First-principles data

MgPt6Pd (Fm-3m), neutral Pt-on-Pd antisite, 32-atom cell by HSE03 -> D(E) averaged from about 0.4 eV below to about 0.4 eV above E$_F$ 0.805 states/eV per atom
La$_2$Rh$_3$Ge (R$\bar{3}$m), In-for-Ge substitution, 1/4 substitution by DFT-PBEsol -> D(E) averaged from about 0.4 eV below to about 0.4 eV above E$_F$ 0.527 states/eV per atom
YFeGe$_2$ (R$\bar{3}$m), neutral Ge on the Fe site, supercell size: 32 atoms by optB86b-vdW (remark: not the ground state) -> D(E) averaged from about 0.4 eV below to about 0.4 eV above E$_F$ 0.741 states/eV per atom, spin polarization around the Fermi energy -26.22 %, total spin magnetic moment of the cell 6.224 Bohr magnetons, maximum spin magnetic moment on a single atom 1.486 Bohr magnetons
La5Pb3S (P63/mcm), neutral S interstitial, 36-atom cell by DFT-HSE06 -> D(E) averaged from about 0.4 eV below to about 0.4 eV above E$_F$ 0.458 states/eV per atom
Nb$_4$AlGeC$_2$ (P$\bar{6}$m2), neutral interstitial Ar, supercell size: 32 atoms by DFT-HSE06 -> D(E) averaged from about 0.4 eV below to about 0.4 eV above E$_F$ 0.344 states/eV per atom
C15 NbCo$_2$, Mg-for-Nb substitution, 1/8 substitution by DFT-r2SCAN -> D(E) averaged from about 0.4 eV below to about 0.4 eV above E$_F$ 1.049 states/eV per atom, spin polarization around the Fermi energy -10.94 %, total spin magnetic moment of the cell 26.09 Bohr magnetons, maximum spin magnetic moment on a single atom 1.688 Bohr magnetons
YGa$_3$ (R$\bar{3}$m), Ge-for-Ga substitution (12-fold site), 1/36 substitution by DFT-r2SCAN -> D(E) averaged from about 0.4 eV below to about 0.4 eV above E$_F$ 0.289 states/eV per atom
La$_2$Ir$_3$ZnGe$_4$ (C222), neutral vacant La site, supercell size: 30 atoms by DFT-PBEsol -> D(E) averaged from about 0.4 eV below to about 0.4 eV above E$_F$ 0.533 states/eV per atom
BaSr$_3$Pd (Pm$\bar{3}$m), Rb-for-Ba substitution, 1/8 substitution by DFT-PBEsol -> D(E) averaged from about 0.4 eV below to about 0.4 eV above E$_F$ 0.863 states/eV per atom
La$_2$TiIr$_4$Ge$_3$ (C222), Cu-for-Ir substitution (site 1 of 3), 1/12 substitution by r2SCAN+rVV10 -> D(E) averaged from about 0.4 eV below to about 0.4 eV above E$_F$ 0.656 states/eV per atom
LaY2Ga6 (P-31m), neutral Ga vacancy, 27-atom cell by HSE12s -> D(E) averaged from about 0.4 eV below to about 0.4 eV above E$_F$ 0.443 states/eV per atom
Ru2CoAl3 (P4/nmm) by DFT (LDA) -> D(E) averaged from about 0.4 eV below to about 0.4 eV above E$_F$ 0.680 states/eV per atom
Nb$_2$Co$_3$Cu (R$\bar{3}$m), neutral Cu on the Co site, supercell size: 24 atoms by DFT-r2SCAN -> D(E) averaged from about 0.4 eV below to about 0.4 eV above E$_F$ 1.277 states/eV per atom
Co$_2$Al$_5$ (P6$_3$/mmc) by TM -> D(E) averaged from about 0.4 eV below to about 0.4 eV above E$_F$ 0.285 states/eV per atom
Hf$_2$GeSb (R3m) by BEEF-vdW -> D(E) averaged from about 0.4 eV below to about 0.4 eV above E$_F$ 0.517 states/eV per atom
Sr$_3$CaAg$_4$ (P4/mmm), Pb-for-Ag substitution, 1/16 substitution by DFT-r2SCAN -> D(E) averaged from about 0.4 eV below to about 0.4 eV above E$_F$ 0.628 states/eV per atom
Pt2Pd8MgInGe2 (I4/mmm) by v2-sregTM -> D(E) averaged from about 0.4 eV below to about 0.4 eV above E$_F$ 0.615 states/eV per atom
Ni3Sn (P63/mmc), In substituting for Sn, 1 in 6 by optB88-vdW (remark: doubtful: the average over energy may be far from the value at the Fermi level itself, and can even change the other way) -> D(E) averaged from about 0.4 eV below to about 0.4 eV above E$_F$ 0.862 states/eV per atom
La2Rh4GaSn3 (P-4m2) by optB88-vdW -> D(E) averaged from about 0.4 eV below to about 0.4 eV above E$_F$ 0.724 states/eV per atom
La$_8$Si$_5$As (I$\bar{4}$), neutral As on the Si site (site 1 of 2), supercell size: 28 atoms by DFT-HSE06 -> D(E) averaged from about 0.4 eV below to about 0.4 eV above E$_F$ 0.586 states/eV per atom
BaNi2Si (P63/mmc), neutral Ni vacancy, 32-atom cell by DFT-HSE06 -> D(E) averaged from about 0.4 eV below to about 0.4 eV above E$_F$ 0.502 states/eV per atom
ScAu$_5$ (P$\bar{6}$2m) by DFT-HSE06 -> D(E) averaged from about 0.4 eV below to about 0.4 eV above E$_F$ 0.420 states/eV per atom
HfTaSSe$_3$ (P3m1), neutral S self-interstitial, supercell size: 24 atoms by DFT (LDA) (remark: doubtful: the average over energy may be far from the value at the Fermi level itself, and can even change the other way) -> D(E) averaged from about 0.4 eV below to about 0.4 eV above E$_F$ 0.304 states/eV per atom
CrCoGe (P63/mmc), As substituting for Ge, 1 in 12 by DFT-HSE06 -> D(E) averaged from about 0.4 eV below to about 0.4 eV above E$_F$ 0.328 states/eV per atom, spin polarization around the Fermi energy 31.16 %, total spin magnetic moment of the cell 41.81 Bohr magnetons, maximum spin magnetic moment on a single atom 3.010 Bohr magnetons
ZnMnAsO (P4mm), neutral As self-interstitial, supercell size: 32 atoms by PBEsol+U (remark: doubtful) -> D(E) averaged from about 0.4 eV below to about 0.4 eV above E$_F$ 0.283 states/eV per atom
Ni$_8$Ge (I4/mmm), neutral vacant Ni site (next to 2 Ge and 10 Ni), supercell size: 27 atoms by DFT-r2SCAN -> D(E) averaged from about 0.4 eV below to about 0.4 eV above E$_F$ 1.046 states/eV per atom, maximum spin magnetic moment on a single atom 0.623 Bohr magnetons
CaLaPd$_5$P$_2$ (P4/mmm), Y-for-La substitution, 1/4 substitution by DFT-r2SCAN -> D(E) averaged from about 0.4 eV below to about 0.4 eV above E$_F$ 0.228 states/eV per atom
AgSnBi (R$\bar{3}$m) by HISS -> D(E) averaged from about 0.4 eV below to about 0.4 eV above E$_F$ 0.212 states/eV per atom
MgWRh$_6$ (P4/mmm), neutral interstitial C, supercell size: 32 atoms by OFR2 -> D(E) averaged from about 0.4 eV below to about 0.4 eV above E$_F$ 0.722 states/eV per atom
Mo4Pt3Ag (Cmm2), neutral Mo-on-Ag antisite, 32-atom cell by DFT-HSE06 -> D(E) averaged from about 0.4 eV below to about 0.4 eV above E$_F$ 0.440 states/eV per atom
Hf$_5$C$_3$Si$_2$ (C2/m) by DFT-r2SCAN -> D(E) averaged from about 0.4 eV below to about 0.4 eV above E$_F$ 0.284 states/eV per atom
SrLa$_5$Au$_6$ (C2/m) by mBEEF -> D(E) averaged from about 0.4 eV below to about 0.4 eV above E$_F$ 0.728 states/eV per atom